Crystal	Space group	Method	Theoretical band gap E_g [eV]
SrBa₃N₂FBr	No. 6	WC	1.3